Computed values

Task: estimate the HSE06 on r2SCAN geometries result for an In atom (bonded to 5 O; 2.96 Å from the defect) at interstitial H (charge -1; as H on metal; nearest metals In at 1.9 Å, In at 2.1 Å, In at 3.0 Å, Zn at 3.3 Å and Ga at 3.6 Å) in a-InGaZnO (In:Ga:Zn = 4:2:3) (remark: such values missed their lab check, which had only other elements; a learned potential made the glass; usually not the lowest form at this charge).
Answer: C_Q (e²qQ/h) of ¹¹⁵In 216 MHz

Task: estimate the HSE06 on r2SCAN geometries result for an In atom (bonded to 6 O at 2.08 to 2.37 Å) in a-InGaZnO (In:Ga:Zn = 2:1:1) (defect-free, melt-quenched sample 5) (remark: such values missed their lab check, which had only other elements; a learned potential made the glass).
Answer: C_Q (e²qQ/h) of ¹¹⁵In 186 MHz

Task: estimate the HSE06 on r2SCAN geometries result for an In atom (bonded to 5 O at 2.03 to 2.34 Å) in a-InGaZnO (In:Ga:Zn = 2:2:1) (defect-free, melt-quenched sample 2) (remark: such values missed their lab check, which had only other elements; a learned potential made the glass).
Answer: C_Q (e²qQ/h) of ¹¹⁵In -204 MHz

Q: What does LAK on r2SCAN geometries give for an In atom (bonded to 5 O; to 6 O without the defect; 2.15 Å from the defect) at an O vacancy holding one H (charge +1; as H on metal; the missing O was bonded to 2 In and 2 Ga; nearest metals Ga at 1.9 Å, In at 2.2 Å, Ga at 2.6 Å, In at 2.8 Å and In at 3.5 Å) in InGaZnO4 quenched into the amorphous state at 270 K ps⁻¹ (remark: such values missed their lab check, which had only other elements; a learned potential made the glass)?
A: The C_Q (e²qQ/h) of ¹¹⁵In is 227 MHz.

Q: What does HSE06 on r2SCAN geometries give for an In atom (bonded to 5 O; 3.59 Å from the defect) at an O vacancy (charge +2; the missing O was bonded to 2 In, 1 Ga and 1 Zn; nearest metals In at 2.0 Å, Zn at 2.2 Å, Ga at 2.3 Å, In at 2.7 Å and Zn at 3.3 Å) in a-InGaZnO (In:Ga:Zn = 1:3:6) (remark: such values missed their lab check, which had only other elements; a learned potential made the glass; includes a lasting rearrangement of the glass)?
A: The C_Q (e²qQ/h) of ¹¹⁵In is 293 MHz.

Q: What does DFT-r2SCAN give for an In atom (bonded to 6 O; 3.92 Å from the defect) at an O vacancy holding two H (charge 0; as two H on metals; the missing O was bonded to 2 In, 1 Ga and 1 Zn; nearest metals In at 2.1 Å, In at 2.1 Å, Ga at 2.3 Å, Zn at 2.8 Å and Ga at 3.3 Å) in a-InGaZnO (In:Ga:Zn = 3:1:2) (remark: such values missed their lab check, which had only other elements; a learned potential made the glass; includes a lasting rearrangement of the glass)?
A: The C_Q (e²qQ/h) of ¹¹⁵In is 248 MHz and the EFG asymmetry parameter η is 0.63.

Task: estimate the DFT-r2SCAN result for an In atom (bonded to 5 O; to 6 O without the defect; 2.74 Å from the defect) at interstitial H (charge +1; as a hydroxyl; nearest metals In at 2.5 Å, In at 2.6 Å, In at 2.7 Å, In at 2.7 Å and In at 2.7 Å) in amorphous-phase In2O3 (remark: such values missed their lab check, which had only other elements; a learned potential made the glass).
Answer: C_Q (e²qQ/h) of ¹¹⁵In 371 MHz and EFG asymmetry parameter η 0.35

Q: What does DFT-r2SCAN give for an In atom (bonded to 5 O at 2.08 to 2.29 Å) in a-InGaZnO (In:Ga:Zn = 10:1:1) (defect-free, melt-quenched sample 2) (remark: such values missed their lab check, which had only other elements; a learned potential made the glass)?
A: The C_Q (e²qQ/h) of ¹¹⁵In is 126 MHz and the EFG asymmetry parameter η is 0.67.

Task: estimate the r2SCAN with semicore states result for an In atom (bonded to 5 O at 2.09 to 2.31 Å) in non-crystalline In-Ga oxide of metal composition In:Ga = 1:1 (defect-free, melt-quenched sample 2) (remark: such values missed their lab check, which had only other elements; a learned potential made the glass).
Answer: C_Q (e²qQ/h) of ¹¹⁵In -242 MHz

Q: What does DFT-r2SCAN give for an In atom (neighbours O at 2.02, 2.08 and 2.11 Å; H at 1.82 Å; nearest metal Ga at 2.96 Å; 1.82 Å from the defect) at an O vacancy holding one H (charge +1; as H on metal; the missing O was bonded to 2 In, 1 Ga and 1 Zn; nearest metals In at 2.1 Å, In at 2.2 Å, Ga at 2.2 Å, Zn at 2.6 Å and Zn at 3.6 Å) in amorphous In-Ga-Zn oxide (In:Ga:Zn = 1:3:2) (remark: such values missed their lab check, which had only other elements; a learned potential made the glass; the sign means little, as η is near 1)?
A: The C_Q (e²qQ/h) of ¹¹⁵In is 237 MHz and the EFG asymmetry parameter η is 0.96.

Q: What does LAK on r2SCAN geometries give for an In atom (bonded to 4 O; to 5 O without the defect; 2.26 Å from the defect) at an O vacancy (charge 0; the missing O was bonded to 3 In; nearest metals In at 1.8 Å, In at 2.2 Å, In at 2.3 Å, In at 2.8 Å and Ga at 3.8 Å) in non-crystalline In-Ga oxide of metal composition In:Ga = 3:1 (remark: such values missed their lab check, which had only other elements; a learned potential made the glass)?
A: The C_Q (e²qQ/h) of ¹¹⁵In is 238 MHz.

Q: What does r2SCAN with semicore states give for an In atom (bonded to 6 O at 2.12 to 2.35 Å) in amorphous In-Ga-Zn oxide (In:Ga:Zn = 3:1:1) (defect-free, quenched sample 1) (remark: such values missed their lab check, which had only other elements; a learned potential made the glass)?
A: The C_Q (e²qQ/h) of ¹¹⁵In is -130 MHz.

Q: What does HSE06 on r2SCAN geometries give for an In atom (neighbours O at 2.04, 2.07, 2.12, 2.17 and 2.18 Å; nearest metal Zn at 2.98 Å; 2.54 Å from the defect) at interstitial H (charge +1; as a hydroxyl; nearest metals Ga at 2.5 Å, In at 2.5 Å, In at 2.5 Å, Zn at 2.7 Å and In at 3.3 Å) in a-InGaZnO (In:Ga:Zn = 4:1:1) (remark: such values missed their lab check, which had only other elements; a learned potential made the glass)?
A: The C_Q (e²qQ/h) of ¹¹⁵In is -83 MHz and the EFG asymmetry parameter η is 0.65.

Q: What does LAK on r2SCAN geometries give for an In atom (bonded to 6 O; 3.95 Å from the defect) at an O vacancy (charge 0; the missing O was bonded to 2 In and 2 Zn; nearest metals Zn at 1.6 Å, Zn at 1.8 Å, In at 1.9 Å, In at 2.8 Å and Zn at 2.9 Å) in non-crystalline In-Zn oxide of metal composition In:Zn = 1:3 (remark: such values missed their lab check, which had only other elements; a learned potential made the glass; the sign means little, as η is near 1)?
A: The C_Q (e²qQ/h) of ¹¹⁵In is 161 MHz.

Task: estimate the LAK on r2SCAN geometries result for an In atom (bonded to 5 O at 2.05 to 2.27 Å) in a-InGaZnO (In:Ga:Zn = 2:1:2) (defect-free, melt-quenched sample 4) (remark: such values missed their lab check, which had only other elements; a learned potential made the glass).
Answer: C_Q (e²qQ/h) of ¹¹⁵In 248 MHz

Q: What does DFT-r2SCAN give for an In atom (bonded to 5 O at 2.04 to 2.26 Å) in a-InGaZnO (In:Ga:Zn = 1:1:4) (defect-free, melt-quenched sample 2) (remark: such values missed their lab check, which had only other elements; a learned potential made the glass)?
A: The C_Q (e²qQ/h) of ¹¹⁵In is -258 MHz and the EFG asymmetry parameter η is 0.74.